Calculated properties

r2SCAN gives trigonal Ga<sub>2</sub>BP<sub>3</sub> in P3m1 a harmonic average of the effective mass of holes over crystal directions of 0.243 m0.

r2SCAN gives rhombohedral RbSe<sub>3</sub>Cl in R3m (remark: doubtful) a harmonic average of the effective mass of holes over crystal directions of 1.949 m0.

PBEsol gives tetragonal ordered NaMg<sub>0.75</sub>Zn<sub>0.25</sub>As in I-42m (remark: doubtful) a harmonic average of the effective mass of holes over crystal directions of 0.216 m0.

PBEsol gives orthorhombic ordered In<sub>0.5</sub>Al<sub>0.5</sub>P<sub>0.5</sub>As<sub>0.5</sub> in Pmm2 (-1.5% (001) biaxial strain, out-of-plane dimension fixed) a harmonic average of the effective mass of holes over crystal directions of 0.191 m0, a total energy per atom referenced to zero strain of 5.639 meV/atom and an average in-plane normal stress (+ tensile, − compressive) of -2.518 GPa.

WC gives zinc-blende AlP in F-43m (at 8 GPa) a harmonic average of the effective mass of holes over crystal directions of 0.362 m0.

PBEsol predicts that antifluorite Rb<sub>2</sub>Se (under biaxial strain of -0.75% in the (001) plane) (remark: doubtful) has a harmonic average of the effective mass of holes over crystal directions of 2.284 m0.

PBE predicts that Na3As-type Li<sub>3</sub>P (under biaxial strain of +1% in the (11-20) plane) has a harmonic average of the effective mass of holes over crystal directions of 0.610 m0, a total energy per atom referenced to zero strain of 0.889 meV/atom and an average in-plane normal stress (+ tensile, − compressive) of 0.955 GPa.

Experimentally, ZnO (P63mc) at ambient pressure has a hole mass of 0.59 m_e (overall value). PBE predicts that B3 ZnO (at p = 9 GPa) has a harmonic average of the effective mass of holes over crystal directions of 0.412 m0.

LDA gives tetragonal TiSiC<sub>2</sub> in P-4m2 (remark: doubtful: the gap is so narrow that the bands may be inverted) a harmonic average of the effective mass of holes over crystal directions of 0.747 m0.

When unstrained SiC (6H, P63mc) is measured, the hole mass is 1 m_e. r2SCAN predicts that 6H-SiC (+1.5% [0001] uniaxial strain) has a harmonic average of the effective mass of holes over crystal directions of 0.675 m0, a total energy per atom referenced to zero strain of 3.891 meV/atom and an applied uniaxial stress (σ > 0 for tension) of 8.304 GPa.

r²SCAN+D4 predicts that ZnSiN2 in R3m (-1.5% biaxial strain in the (0001) plane) has a harmonic average of the effective mass of holes over crystal directions of 0.718 m0, a total energy per atom referenced to zero strain of 6.861 meV/atom and an average in-plane normal stress (+ tensile, − compressive) of -6.933 GPa.

PBE gives rutile HfO<sub>2</sub> in P4<sub>2</sub>/mnm a harmonic average of the effective mass of holes over crystal directions of 2.023 m0.